First-principles data

KLiSn in I4/mmm by r²SCAN => interband contribution to ε2 at 0.5 eV 1.5, interband contribution to ε2 at 0.75 eV 0.44, interband contribution to ε2 at 1 eV 0.22, interband contribution to ε2 at 1.25 eV 0.31, interband contribution to ε2 at 1.5 eV 1.4, interband contribution to ε2 at 2 eV 6.9